Simulation summary

Crystal; Case; Method; Remark; Fermi level, counted upwards from the conduction band minimum, at which the ion takes two electrons and parts into a neutral O vacancy and a distant ion (charge +1) [eV]
substitutional F at the O site in a-InGaZnO with In:Ga:Zn = 2:3:1; at an O site originally bonded to Ga at 1.94 Å, Ga at 2.06 Å, In at 2.23 Å, In at 2.37 Å; DFT-HSE06; "a learned potential made the glass; not checked against measurements; one site in one model"; 0.84
amorphous InGaZnO4 with one O atom replaced by F; at an O site originally bonded to Ga at 1.84 Å, Zn at 1.96 Å, In at 2.19 Å; DD-PBE0; "a learned potential made the glass; not checked against measurements; one site in one model"; 0.42
amorphous In2O3 with one O atom replaced by F; at an O site originally bonded to In at 2.09 Å, In at 2.10 Å, In at 2.17 Å; DFT-r2SCAN; "a learned potential made the glass; not checked against measurements; one site in one model"; 1.36
F on O's site in amorphous Ga-Zn oxide (Ga:Zn = 1:5); at an O site originally bonded to Zn at 1.96 Å, Zn at 2.00 Å, Zn at 2.02 Å, Zn at 2.03 Å; HSE06 (relaxed in HSE06); "a learned potential made the glass; not checked against measurements; one site in one model"; 0.20
Cl on O's site in amorphous In-Ga-Zn oxide (In:Ga:Zn = 2:1:1); at an O site originally bonded to Zn at 1.94 Å, In at 2.12 Å, In at 2.14 Å, In at 2.19 Å; DFT-r2SCAN; "a learned potential made the glass; not checked against measurements; one site in one model; includes a lasting rearrangement of the glass"; 0.83
substitutional Cl at the O site in a-InGaZnO with In:Ga:Zn = 1:3:6; at an O site originally bonded to Ga at 1.82 Å, Zn at 1.87 Å, Zn at 1.94 Å; DFT-r2SCAN; "a learned potential made the glass; not checked against measurements; one site in one model"; -0.07
substitutional F at the O site in a-InGaZnO with In:Ga:Zn = 1:1:2; at an O site originally bonded to Zn at 1.97 Å, In at 2.12 Å, In at 2.17 Å, In at 2.30 Å; HISS; "a learned potential made the glass; not checked against measurements; one site in one model"; -0.05
substitutional Cl at the O site in a-InGaZnO with In:Ga:Zn = 1:2:1; mean over sites; DFT-HSE06; "a learned potential made the glass; not checked against measurements; the sites that gave a value needn't be typical"; 0.46
substitutional F at the O site in a-InGaZnO with In:Ga:Zn = 4:1:1; at an O site originally bonded to In at 2.07 Å, In at 2.10 Å, In at 2.23 Å; DFT-HSE06; "a learned potential made the glass; not checked against measurements; one site in one model; includes a lasting rearrangement of the glass"; 0.82
F_O in amorphous In-Ga oxide (In:Ga = 1:2); at an O site originally bonded to Ga at 1.84 Å, Ga at 1.88 Å, In at 2.17 Å; DD-PBE0; "a learned potential made the glass; not checked against measurements; one site in one model"; 0.03
substitutional F at the O site in a-InGaZnO with In:Ga:Zn = 4:2:3; at an O site originally bonded to Zn at 2.08 Å, In at 2.11 Å, In at 2.18 Å, In at 2.21 Å; HISS; "a learned potential made the glass; not checked against measurements; one site in one model"; 0.41